Calculated properties

Calculations on the aqueous reaction with reactants HCl and AlCl2(PH2)(H2O) and products PH3 and AlCl3(H2O) (1 mol dm⁻³ in pure water, undissociated forms, no explicit solvent) with r2SCAN-D4/SMD//B3LYP-D4 (remark: checked against only a few measurements) yield a ΔG at 25 °C of -114.8 kJ mol⁻¹.
Calculations on the aqueous reaction H3PO4 + H8O13Si8 (SMILES O[Si]12O[SiH]3O[SiH]4O[SiH]5O[SiH](O3)O[SiH](O[SiH](O5)O[SiH](O4)O1)O2) → H2O + H9O16PSi8 (SMILES O=P(O)(O)O[Si]12O[SiH]3O[SiH]4O[SiH]5O[SiH](O3)O[SiH](O[SiH](O5)O[SiH](O4)O1)O2) (1 mol dm⁻³ in pure water, undissociated forms, no explicit solvent) with r2SCAN-D4/SMD//B3LYP-D4 (remark: checked against only a few measurements) yield a ΔG at 25 °C of 16.7 kJ mol⁻¹.
With LC-ωPBE-D3(BJ)/SMD//B3LYP-D4, we obtain for the aqueous reaction with reactants H2O2 and Si(OH)(NHSiH3)3 and products SiH3(NH2) and Si(OH)(OOH)(NHSiH3)2 (1 mol dm⁻³ in pure water, undissociated forms, no explicit solvent) (remark: checked against only a few measurements) a ΔG at 25 °C of -7.0 kJ mol⁻¹.
Calculations on the aqueous reaction SiF2(OH)(CH3) + H2O2 → SiF2(OH)(OCH3) + H2O (undissociated molecules at 1 mol/L in pure water, no explicit solvent) with ωB97M-V/SMD//B3LYP-D4 (remark: checked against only a few measurements) yield a ΔG at 25 °C of -315.1 kJ mol⁻¹ and an electronic reaction energy ΔE of -331.2 kJ mol⁻¹.
With ωB97M-V/SMD//B3LYP-D4, we obtain for the aqueous reaction Si(NH2)3(OSi(OH)3) + H2O → Si(OH)(NH2)3 + Si(OH)4 (undissociated molecules at 1 mol/L in pure water, no explicit solvent) (remark: checked against only a few measurements) a ΔG at 25 °C of 6.0 kJ mol⁻¹ and an electronic reaction energy ΔE of 28.8 kJ mol⁻¹.
With DLPNO-CCSD(T)/CBS//B3LYP-D4 plus ωB97M-V/SMD solvation, we obtain for the aqueous reaction with reactants NH2OH and GeH2(OH)(SiH3) and products GeH2(OH)(ONH2) and SiH4 (1 mol dm⁻³ in pure water, undissociated forms, no explicit solvent) (remark: checked against only a few measurements) a ΔG at 25 °C of -23.7 kJ mol⁻¹.
With DLPNO-CCSD(T)/CBS//B3LYP-D4 plus ωB97M-V/SMD solvation, we obtain for the aqueous reaction with reactants S(O)2(OH)(OOH) and SiH2(OH)(SbH2) and products H2SO4 and SiH2(OH)(OSbH2) (1 mol dm⁻³ in pure water, undissociated forms, no explicit solvent) (remark: checked against only a few measurements) a ΔG at 25 °C of -452.5 kJ mol⁻¹.
With LC-ωPBE-D3(BJ)/SMD//B3LYP-D4, we obtain for the aqueous reaction with reactants H2O and Se(GeH3)(GeH2OH) and products SeH(GeH3) and GeH2(OH)2 (1 mol dm⁻³ in pure water, undissociated forms, no explicit solvent) (remark: checked against only a few measurements) a ΔG at 25 °C of 17.6 kJ mol⁻¹.
Calculations on the aqueous reaction with reactants S(O)2(OH)(OOH) and GeH2(SiH3)2 and products H2SO4 and GeH(OH)(SiH3)2 (1 mol dm⁻³ in pure water, undissociated forms, no explicit solvent) with ωB97M-V/SMD//B3LYP-D4 (remark: checked against only a few measurements) yield a ΔG at 25 °C of -368.2 kJ mol⁻¹ and an electronic reaction energy ΔE of -374.5 kJ mol⁻¹.
With LC-ωPBE-D3(BJ)/SMD//B3LYP-D4, we obtain for the aqueous reaction with reactants Si(CH3)2(CH2Cl)(OSiH3) and HF and products SiF(CH3)2(CH2Cl) and SiH3(OH) (1 mol dm⁻³ in pure water, undissociated forms, no explicit solvent) (remark: checked against only a few measurements; the continuum hydrates HF too weakly) a ΔG at 25 °C of -27.6 kJ mol⁻¹.
Calculations on the aqueous reaction with reactants HF and Zn(OH)(SH)(H2O)2 and products H2S and ZnF(OH)(H2O)2 (1 mol dm⁻³ in pure water, undissociated forms, no explicit solvent) with ωB97M-V/SMD//B3LYP-D4 (remark: checked against only a few measurements; the continuum hydrates HF too weakly) yield a ΔG at 25 °C of -4.1 kJ mol⁻¹ and an electronic reaction energy ΔE of 7.5 kJ mol⁻¹.
Calculations on the aqueous reaction with reactants SiHF3 and S(O)2(OH)(OOH) and products H2SO4 and SiF3(OH) (1 mol dm⁻³ in pure water, undissociated forms, no explicit solvent) with LC-ωPBE-D3(BJ)/SMD//B3LYP-D4 (remark: checked against only a few measurements) yield a ΔG at 25 °C of -468.6 kJ mol⁻¹.
Calculations on the aqueous reaction with reactants NH2OH and SiH3(GeH3) and products GeH2(ONH2)(SiH3) and H2 (1 mol dm⁻³ in pure water, undissociated forms, no explicit solvent) with DLPNO-CCSD(T)/CBS//B3LYP-D4 plus ωB97M-V/SMD solvation (remark: checked against only a few measurements) yield a ΔG at 25 °C of 14.9 kJ mol⁻¹.
With PBE0-D3(BJ)/SMD//B3LYP-D4, we obtain for the solution-phase process SiF3(N(CH3)(SiH3)) + H2O → SiH3(NHCH3) + SiF3(OH) (solvent: water) (1 mol dm⁻³ in pure water, undissociated forms, no explicit solvent) (remark: checked against only a few measurements) a ΔG at 25 °C of -34.2 kJ mol⁻¹.
Calculations on the aqueous reaction H14F2Si10 (SMILES F[Si]1(F)[SiH]2[SiH2][SiH]3[SiH2][SiH]([SiH2]2)[SiH2][SiH]1[SiH2]3) + NH2OH → H17F2NOSi10 (SMILES NO[Si](F)(F)[SiH]1[SiH2][SiH]2[SiH2][SiH2][SiH2][SiH]([SiH2]2)[SiH2]1) (1 mol dm⁻³ in pure water, undissociated forms, no explicit solvent) with r2SCAN-D4/SMD//B3LYP-D4 (remark: checked against only a few measurements) yield a ΔG at 25 °C of -62.5 kJ mol⁻¹.
With ωB97M-V/SMD//B3LYP-D4, we obtain for the aqueous reaction S(O)2(OH)(OOH) + GeH4 → H2SO4 + GeH3(OH) (undissociated molecules at 1 mol/L in pure water, no explicit solvent) (remark: checked against only a few measurements) a ΔG at 25 °C of -378.2 kJ mol⁻¹ and an electronic reaction energy ΔE of -383.9 kJ mol⁻¹.
With ωB97M-V/C-PCM//B3LYP-D4, we obtain for the reaction between H2O2 and In(OH)2(NHInF(OH)(H2O))(H2O) in water yielding InF(OH)(OOH)(H2O) and In(OH)2(NH2)(H2O) (1 mol dm⁻³ in pure water, undissociated forms, no explicit solvent) (remark: checked against only a few measurements) a ΔG at 25 °C of 24.3 kJ mol⁻¹.
Calculations on the aqueous reaction with reactants H2O2 and Ge(GeH3)3(OGeH3) and products Ge(OOH)(GeH3)3 and GeH3(OH) (1 mol dm⁻³ in pure water, undissociated forms, no explicit solvent) with ωB97M-V/C-PCM//B3LYP-D4 (remark: checked against only a few measurements) yield a ΔG at 25 °C of 1.0 kJ mol⁻¹.
Calculations on the aqueous reaction NH2OH + H16Si10 (SMILES [SiH2]1[SiH]2[SiH2][SiH]3[SiH2][SiH]1[SiH2][SiH]([SiH2]2)[SiH2]3) → H17NOSi10 (SMILES NO[SiH]1[SiH]2[SiH2][SiH]3[SiH2][SiH]([SiH2]2)[SiH2][SiH]1[SiH2]3) + H2 (undissociated molecules at 1 mol/L in pure water, no explicit solvent) with r2SCAN-D4/SMD//B3LYP-D4 (remark: checked against only a few measurements) yield a ΔG at 25 °C of -42.4 kJ mol⁻¹.
With ωB97M-V/SMD//B3LYP-D4, we obtain for the aqueous reaction with reactants HF and SiH2F(SiH3) and products SiHF2(SiH3) and H2 (1 mol dm⁻³ in pure water, undissociated forms, no explicit solvent) (remark: checked against only a few measurements; the continuum hydrates HF too weakly) a ΔG at 25 °C of -108.3 kJ mol⁻¹ and an electronic reaction energy ΔE of -105.1 kJ mol⁻¹.
With ωB97M-V/C-PCM//B3LYP-D4, we obtain for the aqueous reaction with reactants HF and Si(OH)3(CH2F) and products CH3F and SiF(OH)3 (1 mol dm⁻³ in pure water, undissociated forms, no explicit solvent) (remark: checked against only a few measurements) a ΔG at 25 °C of -160.0 kJ mol⁻¹.
With DLPNO-CCSD(T)/CBS//B3LYP-D4 plus ωB97M-V/SMD solvation, we obtain for the aqueous reaction with reactants HOCl and Ge(OH)3(SiH3) and products HCl and Ge(OH)3(OSiH3) (1 mol dm⁻³ in pure water, undissociated forms, no explicit solvent) (remark: checked against only a few measurements) a ΔG at 25 °C of -363.8 kJ mol⁻¹.
With DLPNO-CCSD(T)/CBS//B3LYP-D4 plus ωB97M-V/SMD solvation, we obtain for the reaction HF + W(O)2(OH)(NHW(O)2(OH)) → W(O)2(OH)(NH2) + W(O)2F(OH) in aqueous solution (1 mol dm⁻³ in pure water, undissociated forms, no explicit solvent) (remark: checked against only a few measurements; the continuum hydrates HF too weakly) a ΔG at 25 °C of -66.0 kJ mol⁻¹.
Calculations on the aqueous reaction H2O2 + Ge(OH)3(NHGeF3) → GeF3(OOH) + Ge(OH)3(NH2) (undissociated molecules at 1 mol/L in pure water, no explicit solvent) with ωB97M-V/SMD//B3LYP-D4 (remark: checked against only a few measurements) yield a ΔG at 25 °C of 29.6 kJ mol⁻¹ and an electronic reaction energy ΔE of 33.6 kJ mol⁻¹.
Calculations on the reaction H2O2 + SnF3(OSi(OH)3) → SnF3(OOH) + Si(OH)4 in aqueous solution (1 mol dm⁻³ in pure water, undissociated forms, no explicit solvent) with ωB97M-V/C-PCM//B3LYP-D4 (remark: checked against only a few measurements) yield a ΔG at 25 °C of 26.9 kJ mol⁻¹.
With ωB97M-V/SMD//B3LYP-D4, we obtain for the aqueous reaction H2O2 + H16GeO2Si9 (SMILES O[Si]1(O)[SiH]2[SiH2][SiH]3[SiH2][SiH]([SiH2]2)[SiH2][GeH]1[SiH2]3) → H2O + H16GeO3Si9 (SMILES O[Si]1(O)[O][GeH]2[SiH2][SiH]3[SiH2][SiH]([SiH2][SiH]1[SiH2]3)[SiH2]2) (1 mol dm⁻³ in pure water, undissociated forms, no explicit solvent) (remark: checked against only a few measurements) a ΔG at 25 °C of -446.6 kJ mol⁻¹ and an electronic reaction energy ΔE of -463.1 kJ mol⁻¹.
With LC-ωPBE-D3(BJ)/SMD//B3LYP-D4, we obtain for the aqueous reaction with reactants NH2OH and SiH3(GeH3) and products SiH3(ONH2) and GeH4 (1 mol dm⁻³ in pure water, undissociated forms, no explicit solvent) (remark: checked against only a few measurements) a ΔG at 25 °C of -48.3 kJ mol⁻¹.
Calculations on the aqueous reaction with reactants HCl and Ge(GeH3)3(OGeH3) and products GeCl(GeH3)3 and GeH3(OH) (1 mol dm⁻³ in pure water, undissociated forms, no explicit solvent) with r2SCAN-D4/SMD//B3LYP-D4 (remark: checked against only a few measurements) yield a ΔG at 25 °C of -64.1 kJ mol⁻¹.
With PBE0-D3(BJ)/SMD//B3LYP-D4, we obtain for the aqueous reaction with reactants SiF2(OH)(CH3) and S(O)2(OH)(OOH) and products SiF2(OH)(OCH3) and H2SO4 (1 mol dm⁻³ in pure water, undissociated forms, no explicit solvent) (remark: checked against only a few measurements) a ΔG at 25 °C of -330.9 kJ mol⁻¹.
With ωB97M-V/C-PCM//B3LYP-D4, we obtain for the aqueous reaction step H3PO4 + Sn(OH)3(OSnF(OH)2) → SnF(OH)2(OP(O)(OH)2) + Sn(OH)4 (1 mol dm⁻³ in pure water, undissociated forms, no explicit solvent) (remark: checked against only a few measurements) a ΔG at 25 °C of -3.3 kJ mol⁻¹.
With LC-ωPBE-D3(BJ)/SMD//B3LYP-D4, we obtain for H3PO4(aq) + Zr(OH)3(OSiF3)(aq) → SiF3(OP(O)(OH)2)(aq) + Zr(OH)4(aq) (1 mol dm⁻³ in pure water, undissociated forms, no explicit solvent) (remark: checked against only a few measurements) a ΔG at 25 °C of 51.2 kJ mol⁻¹.
Calculations on the aqueous reaction H3PO4 + Al(OH)2(NHAlCl2(H2O))(H2O) → P(O)(OH)2(OAlCl2(H2O)) + Al(OH)2(NH2)(H2O) (undissociated molecules at 1 mol/L in pure water, no explicit solvent) with ωB97M-V/SMD//B3LYP-D4 (remark: checked against only a few measurements) yield a ΔG at 25 °C of -57.4 kJ mol⁻¹ and an electronic reaction energy ΔE of -56.1 kJ mol⁻¹.